Calculated properties

HSE06 ΔSCF on r2SCAN geometries run on InGaZnO4 with an amorphous structure, O atom (neighbours Zn at 1.89 Å (which has 4 O), Ga at 1.89 Å (5 O), In at 2.20 Å (6 O), In at 2.49 Å (5 O); 3.98 Å from the defect) at an O vacancy holding one H (charge +1; as H on metal; the missing O was bonded to 3 In and 1 Zn; nearest metals Zn at 2.1 Å, In at 2.1 Å, In at 2.6 Å, In at 2.8 Å and Ga at 3.0 Å) (remark: not checked against measurements; a learned potential made the glass; the structure isn't a minimum in HSE06; without the cell's charged background, about 0.2 eV higher per unit of positive charge) finished: O 1s core-level binding energy shift relative to the O average in the defect-free film = -0.20 eV
r2SCAN ΔSCF on HSE06 geometries run on amorphous Al2O3 on amorphous Si3N4, O atom (bonded to 1 Si at 1.67 Å and 2 Al at 1.80 to 2.25 Å; 0.4 Å into the amorphous Al2O3 from the interface) in a stack (remark: atoms' shifts narrowly missed their lab check; one small model of the interface) finished: O 1s core-level shift with respect to the mean binding energy in the a-Al2O3 interior = -0.54 eV
r2SCAN ΔSCF run on stack of HfO2 (monoclinic, (010) orientation) between TiN(001) electrodes with its oxygen content raised by 3.7 atoms/nm², O atom (bonded to 1 Al at 1.87 Å, 2 Hf at 2.08 to 2.56 Å and 1 Ti at 2.08 Å; bonded to the added Al; 2.0 Å into the monoclinic HfO2(010) from the electrode's outer plane) at Al on N's site (2.4 Å into the monoclinic HfO2(010) from the electrode's outer plane) in a stack (remark: atoms' shifts narrowly missed their lab check; one small model of the interface; includes a wider rearrangement of the stack; atoms move off their sites) finished: O 1s binding energy shift with respect to the same atom without the defect = 0.85 eV
r2SCAN ΔSCF run on low quartz (O2Si), defect pair of C substituting for Si and Al substituting for Si (C_Si–Al_Si), charge -1, atom: O with 1 C at 1.32 Å and 1 Al at 1.77 Å, 1.3 Å from the defect (remark: such values missed their lab check) finished: binding-energy shift of the O 1s photoemission peak from its position in the defect-free material = -1.46 eV, initial-state O 1s binding-energy shift with respect to the pristine crystal = -1.40 eV, final-state contribution to the O 1s core-level shift relative to the perfect crystal = -0.06 eV
LAK ΔSCF on r2SCAN geometries run on amorphous Ga-Zn oxide (Ga:Zn = 1:5), O atom (neighbours Zn at 1.86 Å (which has 4 O), Zn at 1.90 Å (4 O), Zn at 1.93 Å (4 O); 2.78 Å from the defect) at an O vacancy holding one H (charge -1; as H on metal; the missing O was bonded to 4 Zn; nearest metals Zn at 1.8 Å, Zn at 1.8 Å, Zn at 2.2 Å, Zn at 2.7 Å and Zn at 3.3 Å) (remark: not checked against measurements; a learned potential made the glass; metals trap two of the electrons, and in HSE06 such forms are almost never as stable as charge +1; without the cell's charged background, about 0.2 eV higher per unit of positive charge) finished: O 1s core-level binding energy shift relative to the O average in the defect-free film = -0.59 eV
HSE06 ΔSCF run on all-amorphous HfO2-on-InGaZnO4 stack, O atom (bonded to 3 Hf at 2.06 to 2.24 Å; 1.9 Å into the amorphous HfO2 from the interface) in a stack (remark: atoms' shifts narrowly missed their lab check; one small model of the interface; the band offset between the layers probably has the wrong sign) finished: O 1s core-level shift with respect to the mean binding energy in the a-InGaZnO4 interior = -0.43 eV
r2SCAN ΔSCF run on amorphous indium gallium zinc oxide with an atomic ratio of In:Ga:Zn = 4:2:3, O atom (neighbours Ga at 1.83 Å (which has 4 O), Zn at 1.88 Å (4 O), In at 2.02 Å (5 O)), quenched, defect-free, sample ID 2 (remark: not checked against measurements; a learned potential made the glass) finished: O 1s core-level binding energy shift relative to the O average in the defect-free film = 0.30 eV
PBEsol ΔSCF on HSE06 geometries run on SiO2 on Si0.5Ge0.5(001) strained to Si, O atom (bonded to 2 Si at 1.61 to 1.63 Å with an angle of 167°; 1.6 Å from the defect's centre; 0.4 Å into the amorphous SiO2 from the interface) at a Si dangling bond (backed by one Ge, one O and one Si) (charge 0; spin moment 1 μB; 0.7 Å into the Si0.5Ge0.5 from the interface) in a stack (remark: atoms' shifts narrowly missed their lab check; one small model of the interface; the alloy is an ordered stand-in; the mean of any spin-split line) finished: O 1s binding energy shift with respect to the same atom without the defect = -0.05 eV
LAK ΔSCF on r2SCAN geometries run on amorphous indium gallium zinc oxide with an atomic ratio of In:Ga:Zn = 5:1:3, O atom (neighbours Zn at 1.96 Å (which has 4 O), In at 2.17 Å (6 O), In at 2.26 Å (6 O), In at 2.28 Å (6 O)), quenched, defect-free, sample ID 1 (remark: not checked against measurements; a learned potential made the glass) finished: O 1s core-level binding energy shift relative to the O average in the defect-free film = -0.03 eV
PBEsol ΔSCF on r2SCAN+rVV10 geometries run on hydroxylated anatase TiO2(001), with 4.7 terminal OH per nm², O atom (in C6H15O3Ti; bonded to C and Ti) of the adsorbed product of the step O-Ti(OiPr)3* + H2O → O-Ti(OH)(OiPr)2* + iPrOH (earlier: Ti(OiPr)4 binds at O-H and loses OiPr as iPrOH), coverage 0.78 per nm² (remark: not checked against measurements; the real surface's full reconstruction is left out; the product may have lower forms) finished: core-level O 1s binding-energy shift (relative to O bonded to C and Ti in gaseous Ti(OiPr)4) = 0.05 eV
r2SCAN ΔSCF on HSE06 geometries run on Si(110)–SiO2 interface, O atom (bonded to 1 H at 0.99 Å and 2 Si at 1.74 to 1.75 Å; bonded to the added H; 3.5 Å into the amorphous SiO2 from the interface) at interstitial H (charge +1; 4.3 Å into the amorphous SiO2 from the interface) in a stack (remark: atoms' shifts narrowly missed their lab check; one small model of the interface) finished: O 1s core-electron binding energy shift (ΔCEBE), zeroed at the interior average of the amorphous SiO2 film without the defect = 3.73 eV
r2SCAN ΔSCF on HSE06 geometries run on a-HfO2/a-SiO2 stack (model 2), O atom (bonded to 2 Si at 1.59 to 1.65 Å with an angle of 161°; 0.8 Å into the amorphous SiO2 from the interface) in a stack (remark: atoms' shifts narrowly missed their lab check; one small model of the interface; includes this model's interface dipole) finished: O 1s core-level shift with respect to the mean binding energy in the a-HfO2 interior = 1.52 eV
RPBE ΔSCF on r2SCAN+rVV10 geometries run on Ir(111)-(2×2) with 0.25 ML of O in fcc sites, O atom (bonded to O, and to 2 Ir of the surface) of intact adsorbed O3, coverage = 0.98/nm2 (remark: not checked against measurements; at best metastable, as a reacted form is lower) finished: O 1s BE shift vs. O bound to O in O3(g), with the adsorbate-free surface's work function added = -4.38 eV
HSE06 ΔSCF on r2SCAN+rVV10 geometries run on hydroxylated α-Al2O3(0001) termination with 15.3 μ-OH/nm², O atom (in C2H6AlO3; bonded to 2 O) of the adsorbed product of the step O-AlMe2* + O3 → O-AlMe(CH2-OOOH)* (earlier: AlMe3 monomer binds at O-H and loses Me as CH4), coverage = 0.73/nm2 (remark: not checked against measurements; the product may have lower forms; less sure, as electrons probably drifted into a level that the hole pulls down) finished: core-level O 1s binding-energy shift (relative to O bonded to 2 O in gaseous O3) = -8.86 eV
HSE06 ΔSCF on r2SCAN geometries run on amorphous In-Ga oxide (In:Ga = 1:5), O atom (neighbours Ga at 1.81 Å (which has 4 O), Ga at 2.03 Å (6 O), In at 2.20 Å (5 O)), defect-free, quenched sample 1 (remark: not checked against measurements; a learned potential made the glass) finished: O 1s core-level binding energy shift relative to the O average in the defect-free film = -0.21 eV
PBEsol ΔSCF on r2SCAN geometries run on A-type La2O3, Sn substituting for La (Sn_La), charge -1, atom: O with 1 Sn at 2.19 Å and 3 La at 2.39 Å, 2.2 Å from the defect (remark: such values missed their lab check) finished: ΔEB(O 1s) relative to the same site in the perfect lattice = 0.02 eV, ΔEB(O 1s) relative to the perfect-crystal O site average = 0.15 eV
r2SCAN ΔSCF run on monoclinic HfO2, Ag substituting for Hf (Ag_Hf), charge -1, atom: O with 3 Hf at 2.04 to 2.16 Å, 3.0 Å from the defect (remark: such values missed their lab check) finished: ΔEB(O 1s) relative to the same site in the perfect lattice = -1.00 eV, ΔEB(O 1s) relative to the perfect-crystal O site average = -0.76 eV, initial-state O 1s binding-energy shift with respect to the corresponding site in the pristine crystal = -0.94 eV, final-state relaxation contribution to the O 1s BE shift from the perfect-lattice value at the same site = -0.06 eV
PBEsol ΔSCF on HSE06 geometries run on all-amorphous HfO2-on-Al2O3 stack, O atom (bonded to 1 Al at 1.83 Å and 3 Hf at 2.12 to 2.30 Å; 2.6 Å from the defect's centre; 0.6 Å into the amorphous HfO2 from the interface) at an O vacancy (charge -2; 0.5 Å into the amorphous Al2O3 from the interface) in a stack (remark: atoms' shifts narrowly missed their lab check; one small model of the interface) finished: O 1s binding energy shift with respect to the same atom without the defect = -0.12 eV, O 1s core-level shift in the initial-state approximation, with respect to the same atom in the absence of the defect = 0.10 eV, final-state term of ΔEB(O 1s) relative to the same atom in the defect-free model = -0.22 eV
PBEsol ΔSCF on HSE06 geometries run on nitrided SiO2 film on the polar 4H-SiC surfaces, O atom (bonded to 2 Si at 1.63 to 1.64 Å with an angle of 155°; 2.6 Å from the defect's centre; 5.4 Å into the amorphous SiO2 from the interface at the Si face (0001) of 4H-SiC) at an O vacancy (charge 0; 4.6 Å into the amorphous SiO2 from the interface at the Si face (0001) of 4H-SiC) in a stack (remark: atoms' shifts narrowly missed their lab check; one small model of the interface) finished: O 1s binding energy shift with respect to the same atom without the defect = -0.28 eV, O 1s core-level shift in the initial-state approximation, with respect to the same atom in the absence of the defect = -0.04 eV, final-state term of ΔEB(O 1s) relative to the same atom in the defect-free model = -0.24 eV
HSE06 ΔSCF on r2SCAN geometries run on amorphous In-Zn-O with In:Zn = 5:1, O atom (neighbours In at 2.05 Å (which has 5 O), In at 2.11 Å (6 O), In at 2.12 Å (6 O)), quenched, defect-free, sample ID 1 (remark: not checked against measurements; a learned potential made the glass) finished: O 1s core-level binding energy shift relative to the O average in the defect-free film = -0.11 eV
r2SCAN ΔSCF run on hafnium zirconium oxide HfZrO4 (Pc), defect pair of a Zr vacancy defect and F substituting for O (Vac_Zr–F_O), polar orthorhombic phase, Hf and Zr in alternate (001) planes, charge -1, on the O site with 2 Hf at 2.04 to 2.13 Å and 1 Zr at 2.17 Å, atom: O with 1 O at 1.49 Å and 1 Hf at 2.12 Å, 1.7 Å from the defect (remark: such values missed their lab check) finished: ΔEB(O 1s) relative to the same site in the perfect lattice = 1.32 eV, ΔEB(O 1s) relative to the perfect-crystal O site average = 1.10 eV, initial-state O 1s binding-energy shift with respect to the corresponding site in the pristine crystal = 1.08 eV, final-state relaxation contribution to the O 1s BE shift from the perfect-lattice value at the same site = 0.24 eV
r2SCAN ΔSCF run on tetragonal SrTiO3 (I4/mcm), atom: O with 2 Ti at 1.96 Å and 4 Sr at 2.76 Å (remark: such values missed their lab check) finished: ΔEB(O 1s) relative to the perfect-crystal O site average = 0.01 eV
PBEsol ΔSCF on r2SCAN+rVV10 geometries run on (111) surface of TiN with a full oxygen overlayer where the next nitrogen layer would lie and hydrogen on every third oxygen atom, O atom (bonded to N, and to Ti of the surface) of intact adsorbed NO, coverage = 1.08/nm2 (remark: not checked against measurements; an idealized termination; a bond of the surface opens) finished: O 1s binding energy shift relative to O bonded to 2 H in gas-phase H2O, with the work function of the adsorbate-free surface added = -5.35 eV
LAK ΔSCF on r2SCAN geometries run on amorphous indium gallium zinc oxide with an atomic ratio of In:Ga:Zn = 10:1:1, O atom (neighbours In at 2.17 Å (which has 6 O), In at 2.23 Å (5 O), In at 2.23 Å (5 O), In at 2.27 Å (6 O)), quenched, defect-free, sample ID 4 (remark: not checked against measurements; a learned potential made the glass) finished: O 1s core-level binding energy shift relative to the O average in the defect-free film = -0.48 eV